Simulation summary

Compound; Symmetry; System; Method; Remark; Result; experimental value
rutile tin dioxide(100) surface; P4_2/mnm; film thickness 9.5 Å; HSEsol; -; ionization potential (IP) 9.3 eV; SnO2 (P42/mnm): ionisation energy 7.9 eV
CMoN2Nb2(11-20) surface; P-6m2; film thickness 8.9 Å; r2SCAN; doubtful: it includes the strain energy of another functional's geometry; surface energy 2.7 J m⁻²; -
ClCsI2Sn; P4/mmm; -; r2SCAN; -; average electron effective mass 0.09 mₑ; -
Al2CoNi; Pmma; -; PBEsol; -; density of states N(E) averaged over approximately EF ± 0.4 eV 0.542 states/eV per atom; -
PdPtSe2Te2; Pm; -; PBEsol; -; "lattice parameter a 4.907 Å; lattice parameter b 3.908 Å; lattice parameter c 6.770 Å"; -
manganese selenide (MnSe); R-3m; Mn_{Se}^{0}, Se-rich environment, 28 atoms per supercell; PBE; doubtful; formation enthalpy 3.9 eV; -
Al3GaSb4(11-20) surface; R3m; film thickness 4.4 Å; BLYP+D3; doubtful: it includes the strain energy of another functional's geometry; surface energy 0.6 J m⁻²; -
GaSe; -; Te substituting for Se in a sheet, 1 in 18; PBEsol; doubtful; ionization potential (IP) 5.9 eV; -
Mg3Cd; Pm-3m; (111) surface, 5.1 Å film; PBEsol; -; "average distance from each atom to its closest neighbor 3.104 Å; film thickness (nucleus to nucleus) 2.683 Å; smallest interatomic separation 3.101 Å"; -
S2Sc2Se(100) surface; I-4m2; film thickness 7.5 Å; PBE0; -; CBM depth below vacuum 4.5 eV; -
face-centered cubic gold(111) surface; -; film thickness 9.4 Å; SevenNet-l3i5 (machine-learned potential); -; surface energy 0.7 J m⁻²; Au (Fm-3m): mean surface energy 1.37 J/m² (in ultra high vacuum or helium)
Na2Li2TeSe; R3m; (11-20) surface, 9.4 Å film; PBEsol; -; computed Eg (direct) 2.251 eV; -
HfGa; P-6m2; (11-20) surface, 9.4 Å film; PBEsol; -; E_vac − EF 3.3 eV; -
Cu2Mg2SbSn(100) surface; Pmn2_1; film thickness 6.5 Å; vdW-DF-cx; -; density of states N(E) averaged over approximately EF ± 0.2 eV 0.495 states/eV per atom; -
In2NP(100) surface; Pmn2_1; film thickness 5.7 Å; PBEsol; -; CBM depth below vacuum 4.5 eV; -
HfPtSi2; Pmc21; neutral Si-on-Pt antisite, 32-atom cell; r2SCAN; -; density of states N(E) averaged over approximately EF ± 0.4 eV 0.447 states/eV per atom; -
Ti2CO; R-3m; -; MACE-MPA-0 (machine-learned potential); -; C44 100.7 GPa; -
NbWS2Se2; P3m1; neutral S-on-W antisite, 24-atom cell; PBEsol; -; density of states N(E) averaged over approximately EF ± 0.4 eV 0.548 states/eV per atom; -
Al2C4Ta3Ti3; P-3m1; Nb_{Ta} (6-fold site), sublattice concentration 1/12; r2SCAN; -; substitutional energy 0.1 eV; -
chalcopyrite copper indium diselenide(110) surface; -; film thickness 4.1 Å; PBEsol; -; surface energy 0.4 J m⁻²; -
AlNTi2; P6_3/mmc; -; r2SCAN; -; volume per atom 13 Å3/atom; -
Ga3InSe4; P3m1; Bi_{Se} (site 4 of 4), sublattice concentration 1/16; LAK; doubtful; "total magnetic moment per cell 0.333 Bohr magnetons; largest atomic spin magnetic moment 0.057 Bohr magnetons"; -
HfSe2Te2Ti; P2/m; I_{Se}, sublattice concentration 1/8; optB88-vdW; -; density of states N(E) averaged over approximately EF ± 0.4 eV 0.343 states/eV per atom; -
SSeTe2Zn4; P-42m; -; PBEsol; doubtful; total (electronic + ionic) dielectric constant 11; -